compound	system	method	remark	result
amorphous In-Ga-O with In:Ga = 3:1	O atom (bonded to 3 In; to 4 In without the defect; 1.92 Å from the defect) at interstitial H (charge -1; as a hydroxyl; nearest metals In at 2.6 Å, In at 2.6 Å, In at 2.6 Å, In at 2.8 Å and In at 3.1 Å)	LAK on r²SCAN geometries	such values missed their lab check; a learned potential made the glass; it may ionize in a larger cell; metals trap two of the electrons, and in HSE06 such forms are almost never as stable as charge +1; includes a lasting rearrangement of the glass; the sign means little, as η is near 1	quadrupole coupling C_Q of ¹⁷O -3.12 MHz
Ge(100)-(2×1), with one SH and one H on each dimer, and every SH on the same side of the row	reaction S-H* + MoO2Cl2 → S-MoO2Cl* + HCl (first ligand exchange), 1.28 nm² cell	transition-state theory on r²SCAN+rVV10	this method missed its lab check on barriers	log10 of the rate constant of crossing the barrier in s⁻¹ (from the adsorbed state, 300 °C) 7.2; log10 of the rate constant of crossing the barrier in s⁻¹ (from the adsorbed state, 400 °C) 7.9